CaY3Ti4O12 in P1; r2SCAN+U and HSE06 (remark: signs depend on the cell's orientation); piezoelectric strain coefficient (d31): 0.3 pC/N; piezoelectric strain coefficient (d32): 0.3 pC/N; piezoelectric strain coefficient (d33): -1.1 pC/N; piezoelectric strain coefficient (d34): -2.9 pC/N; piezoelectric strain coefficient (d35): -1.4 pC/N; piezoelectric strain coefficient (d36): -1.0 pC/N
SrPtIrO6 in #149; r2SCAN and HSE06 (remark: signs depend on the cell's orientation); piezoelectric strain coefficient (d14): -4.3 pC/N; piezoelectric strain coefficient (d22): -2.6 pC/N